With r²SCAN+rVV10//PBE0-D3(BJ), we obtain for the gas-phase reaction CH2CNCCH → CHCNC + CH2 (remark: not checked against measurements) a reaction enthalpy at 298 K of 401.4 kJ/mol. Calculations on the reaction O-V(NEtMe)3* → O-VH(NEtMe)2* + MeN=CHMe (β-hydride elimination; following O-H* + V(NEtMe)4 → O-V(NEtMe)3* + HNEtMe; the grafted V is bonded to one O of the surface) on hydroxylated α-cristobalite SiO2(101) with 4.9 single silanols per nm² (surface supercell of 1.63 nm²) with r²SCAN+rVV10 (remark: not checked against measurements) yield an activation energy barrier (Ea) of 1.81 eV, a barrier for the back reaction of the adsorbed products of 0.35 eV and a max(Ej − Ei) over all states i and later states j of the reaction path, including the desorbed state of 2.30 eV.